At the r2SCAN+rVV10 level, Ba₄CuPd₂Zn (space group P-6m2) shows a principal component of the electric field gradient at the copper site of 6.66 ×10²¹ V/m², a quadrupole asymmetry parameter for copper of 0.00, a Cu quadrupolar coupling magnitude of 35.4 MHz, a position of the highest-frequency peak in the copper NQR spectrum of 17.7 MHz, a principal component of the electric field gradient at the zinc site of 7.01 ×10²¹ V/m² and a quadrupole asymmetry parameter for zinc of 0.00.
At the DFT (r2SCAN) level, ScPt7Ge2 (space group I4/mmm) shows a principal component of the electric field gradient at the scandium site of -0.51 ×10²¹ V/m², a quadrupole asymmetry parameter for scandium of 0.00, a Sc quadrupolar coupling magnitude of 2.72 MHz, a position of the highest-frequency peak in the scandium NQR spectrum of 0.583 MHz, a principal component of the electric field gradient at the germanium site of 0.61 ×10²¹ V/m² and a quadrupole asymmetry parameter for germanium of 0.00.
At the r2SCAN+rVV10 level, Ce₂Cs₃Se₆Y (space group C2/m) shows a principal component of the electric field gradient at the yttrium site of 1.39 ×10²¹ V/m² and a quadrupole asymmetry parameter for yttrium of 0.10.
According to DFT (r2SCAN), HfNi₂Sc₃ (space group Pmc2₁) has a principal component of the electric field gradient at the hafnium site of -7.42 ×10²¹ V/m², a quadrupole asymmetry parameter for hafnium of 0.77, a Hf quadrupolar coupling magnitude of 604 MHz and a position of the highest-frequency peak in the hafnium NQR spectrum of 121 MHz.
At the DFT (r2SCAN) level, CaSc4Cu5 (space group P4/mmm) shows a principal component of the electric field gradient at the calcium site of -2.78 ×10²¹ V/m², a quadrupole asymmetry parameter for calcium of 0.00, a Ca quadrupolar coupling magnitude of 2.74 MHz and a position of the highest-frequency peak in the calcium NQR spectrum of 0.588 MHz.
According to r2SCAN+rVV10, C₉H₅FN₂O₃ (space group P2₁/c) has a principal component of the electric field gradient at the fluorine site of 27.4 ×10²¹ V/m² and a quadrupole asymmetry parameter for fluorine of 0.17.
According to r2SCAN+rVV10, AgK₂Se₄V (space group Fddd) has a principal component of the electric field gradient at the vanadium site of 1.64 ×10²¹ V/m², a quadrupole asymmetry parameter for vanadium of 0.78, a V quadrupolar coupling magnitude of 2.06 MHz, a position of the highest-frequency peak in the vanadium NQR spectrum of 0.413 MHz, a principal component of the electric field gradient at the selenium site of -9.17 ×10²¹ V/m² and a quadrupole asymmetry parameter for selenium of 0.85.
At the DFT (r2SCAN) level, AtO₆RbSr₂ (space group R-3) shows a principal component of the electric field gradient at the rubidium site of 3.66 ×10²¹ V/m², a quadrupole asymmetry parameter for rubidium of 0.00, a Rb quadrupolar coupling magnitude of 11.8 MHz, a position of the highest-frequency peak in the rubidium NQR spectrum of 5.91 MHz, a principal component of the electric field gradient at the strontium site of 6.28 ×10²¹ V/m² and a quadrupole asymmetry parameter for strontium of 0.00.